Calculated properties

When gadolinium cobalt germanide (GdCo2Ge2) (space group I4/mmm) (+1.5% shear, axes [001] and [100]) is calculated with MACE-MPA-0 (machine-learned potential), the energy relative to the unstrained cell is 0.909 meV/atom and the shear stress is 1.201 GPa.